PET-OMat-S+D3(BJ) (machine-learned potential) run on ordered BeSn0.5Ge0.5P2 (No. 82) (remark: without LO-TO splitting) finished: highest zone-center phonon = 632 cm⁻¹
PET-OMAD-S (machine-learned potential) run on HfAgInSn intermetallic (No. 47) (remark: without LO-TO splitting) finished: highest zone-center phonon = 171 cm⁻¹
DFT (PBEsol) run on Ga4BAs5 (I-4m2), -2% uniaxial strain along [100] (remark: without LO-TO splitting) finished: highest zone-center phonon = 572 cm⁻¹
DFT (PBEsol) run on silver gold oxide (AgAuO2) (No. 47) (remark: without LO-TO splitting) finished: highest zone-center phonon = 553 cm⁻¹